Simulation summary

Within r2SCAN, SrSiP2 (space group I-42d, #122) is found to have a distance to the next valence band of 1.13 eV.

Sr3LaTa3O12 (space group R3m, #160) was studied in r2SCAN, where its distance to the next valence band equals 0.00 eV.

Ca6As2PN (space group P2_1/c, #14) was studied in r²SCAN+rVV10, where its distance to the next valence band equals 0.00 eV.

Cs3Hg2Cl7 (space group I4/mmm, #139) was studied in r²SCAN+rVV10, where its distance to the next valence band equals 0.00 eV.

Within r²SCAN+rVV10, Cs3Sn2GeBr9 (space group P-3m1, #164) is found to have a distance to the next valence band of 2.74 eV.

Within r2SCAN, Zn4SeS3 (space group P-43m) is found to have a distance to the next valence band of 0.00 eV.

rubidium neodymium tetraphosphate (RbNdP4O12) (space group P2_1/c, #14) was studied in r2SCAN, where its distance to the next valence band equals 0.00 eV.

BaSn2O3 (space group Pnna) was studied in r2SCAN, where its distance to the next valence band equals 0.49 eV.

Within r2SCAN, TbY4N5 (space group I4/mmm, #139) is found to have a distance to the next valence band of 0.00 eV.

C4H6N2OS (space group P212121) was studied in r²SCAN+rVV10, where its distance to the next valence band equals 0.00 eV.

Within r²SCAN+rVV10, Mg3Sb2 (space group Fdd2) is found to have a distance to the next valence band of 0.13 eV.

Within r2SCAN, CeCdAsN (space group P4/nmm, #129) is found to have a distance to the next valence band of 0.00 eV.

KGaP2S7 (space group C2) was studied in r2SCAN, where its distance to the next valence band equals 0.12 eV.

C12H10O2S2 (space group P21/c) was studied in r²SCAN+rVV10, where its distance to the next valence band equals 0.00 eV.

C2H4ONF (space group P-1, #2) was studied in r²SCAN+rVV10, where its distance to the next valence band equals 0.19 eV.

Within r2SCAN, HfNiGe (space group F-43m) is found to have a distance to the next valence band of 0.00 eV.

Within r2SCAN, Mg4GeSi (space group P4/mmm, #123) is found to have a distance to the next valence band of 0.00 eV.

Within r²SCAN+rVV10, C14H14CdN4S2 (space group P2_1/c, #14) is found to have a distance to the next valence band of 0.00 eV.

Within r²SCAN+rVV10, RbPbBiBr6 (space group P-31c, #163) is found to have a distance to the next valence band of 0.00 eV.

Within r2SCAN, YCuSe2 (space group P2/m, #10) is found to have a distance to the next valence band of 0.02 eV.

Within r²SCAN+rVV10, CsPd2Te3 (space group P-3m1, #164) is found to have a distance to the next valence band of 0.40 eV.

Within r2SCAN, strontium scandate (SrSc2O4) (space group C2/c, #15) is found to have a distance to the next valence band of 0.00 eV.

NaAg5Cl6 (space group C2/m) was studied in r2SCAN, where its distance to the next valence band equals 0.00 eV.

Within r²SCAN+rVV10, Tl2Cu2SnBr6 (space group C2/m) is found to have a distance to the next valence band of 0.15 eV.